Calculated properties

We ran TASK on geikielite (MgO3Ti) and found that its theoretical energy difference ΔEg between the smallest direct and fundamental band gaps in TASK is 0.02 eV.
We ran HSE06 on AgInSe3Zn (space group C2221) and found that its theoretical minimum direct energy gap is 1.21 eV.
We ran RPBE on Ag2Mg4Sr (space group P42/mnm) and found that its OH adsorption energy using the revised PBE functional of Hammer, Hansen and Nørskov is -1.98 eV, its Cl adsorption energy (RPBE) is -2.68 eV and its RPBE-calculated ΔE_ads(Cl) − ΔE_ads(OH) is -0.701 eV.
When CuGaTe4Zn2 (space group I-42m) is calculated with the study of doping limits (r2SCAN, against HSE06's band edges), the n-type doping limit below the conduction band minimum is 0.824 eV and the p-type dopability limit above the valence band edge is 0.08 eV.
When a (10-11) slab of Cu3Mg2Pd (space group R-3m) is calculated with r2SCAN, the surface energy is 1.41 J/m^2.
We ran r2SCANh on O16PoS15Zn32 (space group I-4) and found that its theoretical band gap in the presence of spin-orbit coupling is 1.53 eV, its mass density is 5.11 g cm⁻³ and its formation energy ΔEcp relative to the most competing phases is 89 meV atom⁻¹.
We ran r2SCAN on Bi8K2Se13 (space group C2/m) and found that its mass density is 6.52 g cm⁻³, its formation energy ΔEcp relative to the most competing phases is -2 meV atom⁻¹ and its cohesive energy of the solid is 2.90 eV atom⁻¹.
When Ti63Fe (space group Fmm2) is calculated with r2SCAN, the bulk elastic modulus is 116 GPa.
We ran r2SCAN on AlFeTb (space group Amm2) (remark: 4f moments left out) and found that its total magnetic moment per atom is 0.00 μB/atom. In the lab, AlFeTb (MgZn2 type, P63/mmc) shows a saturation moment per atom of 2.15 μB.
We ran r2SCAN on a (150) slab of CoFe5 (space group Cmmm) and found that its surface energy is 2.66 J/m^2.
We ran HSE06 on GaAlN2 (space group Pna21) and found that its theoretical minimum direct energy gap is 4.40 eV.
When Cu9La3Pd2 (space group Immm) is calculated with r2SCAN, the bulk elastic modulus is 97 GPa.
We ran HSE06+D3 on InSiTe3 (space group P-31m) and found that its formation energy from the elements is -0.28 eV atom⁻¹.
We ran r2SCAN on Al2Co (space group Fm-3m) and found that its G-modulus is 55 GPa and its modulus of elasticity in tension is 145 GPa.
We ran r2SCAN+rVV10 on cryolite-type CuF6Na3 (remark: the magnetic order is undecided) and found that its largest atomic magnetic moment is 1.23 μ_B, its saturation magnetization is 0.20 T and its energy change from FM to the most stable non-FM ordering is 0.0 meV per magnetic atom.
We ran r2SCAN on CdBe4Te5 (space group I-4) and found that its formation energy from the elements is -0.46 eV atom⁻¹.